DFT results

Formula & System & Theory & Nearest surface Mo distance from adsorbate O [Å] \\
\hline
atomic O on N(CH3)2-precovered Mo(110) (2.7 N(CH3)2/nm²) & A = 1.12 nm² & rev-vdW-DF2 & 2.04 \\